DFT results

r2SCAN predicts that an In atom (bonded to 5 O; 3.40 Å from the defect) at an O vacancy (charge 0; the missing O was bonded to 1 In, 1 Ga and 1 Zn; nearest metals Ga at 1.7 Å, Zn at 1.8 Å, In at 2.4 Å, Zn at 3.2 Å and In at 3.4 Å) in amorphous InGaZnO4 (remark: such values missed their lab check, which had only other elements; a learned potential made the glass) has an indium-115 quadrupolar coupling C_Q of 258 MHz and an asymmetry parameter η of the electric field gradient tensor of 0.29.